Within PBEsol, the tetragonal polymorph of ZrO2 (P42/nmc) with 3.12% of its cation sites taken by Gd and 3.12% by Ta (zero stress, one Zr30GdTaO64 special quasirandom structure (SQS)) (remark: the same calculation in r2SCAN+rVV10 missed its lab check; functionals disagree widely) is found to have an average clamped static dielectric constant of 59.5, a smallest principal component of the clamped static dielectric tensor of 20.6, a middle principal static relative permittivity at fixed strain of 75.1 and a largest principal low-frequency dielectric constant, clamped (fixed strain) of 82.7.

Y- and Ta-codoped o-ZrO2 (Pca2₁), Y at 6.25% and Ta at 6.25% of the cation sublattice ((001) film, biaxial strain ε = -2%, one quasi-random cation arrangement in a Zr28Y2Ta2O64 cell) was studied in PBEsol (remark: not checked against measurements), where its average clamped static dielectric constant equals 24.9, its εzz^S (static, z along the film normal) equals 26.8, its ⟨ε∞⟩ equals 5.51, its static dielectric constant for E ∥ a (long axis), clamped cell equals 21.5, its static dielectric tensor component ε22 at constant strain equals 26.5 and its static dielectric constant along the polar c axis at fixed strain equals 26.8.

the 8-formula-unit anatase TiO2 supercell with 1 Si substituted for Ti (film orientation: (101), biaxial strain: 0%, SG: P-42m, axes: ideal anatase cell, T: 0 K, single domain, constant strain) was studied in LDA (remark: the same calculation in r2SCAN+rVV10 missed its lab check), where its mean static relative permittivity equals 34.2, its static relative permittivity along the film normal equals 37.3, its static κ along the a axis equals 39.4, its static εr along b equals 39.4 and its static dielectric tensor component εcc equals 23.8.

Within HSE06, monoclinic (P21/c) HfO2 with Si on 3.12% of the cation sites and uncompensated vacancies on 1.56% of the O sites (stress-free, one quasi-random Hf31SiO63 cell) (remark: not checked against measurements) is found to have an average clamped static dielectric constant of 17.2, a ⟨ε∞⟩ of 4.34, a smallest principal component of the clamped static dielectric tensor of 14.3, a middle principal static relative permittivity at fixed strain of 17.3 and a largest principal low-frequency dielectric constant, clamped (fixed strain) of 20.0.

tetragonal (P42/nmc) HfO2 with Y on 6.25% of the cation sites and compensating vacancies on 1.56% of the O sites, with the dopants filling adjacent cation planes in turn, normal to the polar phase's c axis (stress-free, Hf30Y2O63 cell) was studied in r2SCAN+rVV10 (remark: this method missed its lab check; the cell is held, and may deform if free), where its average clamped static dielectric constant equals 56.8, its smallest principal component of the clamped static dielectric tensor equals 20.8, its middle principal static relative permittivity at fixed strain equals 58.9 and its largest principal low-frequency dielectric constant, clamped (fixed strain) equals 90.6.

Ba-substituted perovskite SrTiO3 (1 Ba on Sr sites per 4 formula units) ((001) film at 0% biaxial strain, space group Pm, pseudocubic axes a ≤ b, single domain at 0 K and fixed strain) was studied in LDA (remark: the same calculation in r2SCAN+rVV10 missed its lab check; a very soft mode makes the permittivity uncertain normal to the film; functionals disagree over twofold along one direction; for one orientation of the dopants; the cell is polar, so this may be a frozen ferroelectric's response; its symmetry isn't settled; omits the quantum motion that keeps real SrTiO3 non-polar), where its mean static relative permittivity equals 452, its static relative permittivity along the film normal equals 560, its static κ along the a axis equals 397, its static εr along b equals 397 and its static dielectric tensor component εcc equals 560.

monoclinic (P21/c) Hf0.5Zr0.5O2 with Ca on 3.12% of the cation sites and compensating vacancies on 1.56% of the O sites (clamped to the polar phase's (111) plane at +2% biaxial strain, in its own lowest orientation, one quasi-random Zr16Hf15CaO63 cell) was studied in r2SCAN (remark: not checked against measurements), where its average clamped static dielectric constant equals 19.9, its clamped out-of-plane static dielectric constant, long axis tilted ~55° and 2-fold axis ~55° from the film normal, the normal lying within the obtuse angle equals 20.9, its ⟨ε∞⟩ equals 4.78, its smallest principal component of the clamped static dielectric tensor equals 16.6, its middle principal static relative permittivity at fixed strain equals 21.3 and its largest principal low-frequency dielectric constant, clamped (fixed strain) equals 21.8.

6.25 cat.% Ge-doped tetragonal ZrO2 (P42/nmc), dopants filling adjacent cation planes in turn normal to the polar-phase b axis (no applied stress or strain, modeled with a Zr30Ge2O64 cell) was studied in r2SCAN (remark: the same calculation in r2SCAN+rVV10 missed its lab check), where its average clamped static dielectric constant equals 40.1, its smallest principal component of the clamped static dielectric tensor equals 19.9, its middle principal static relative permittivity at fixed strain equals 47.8 and its largest principal low-frequency dielectric constant, clamped (fixed strain) equals 52.6.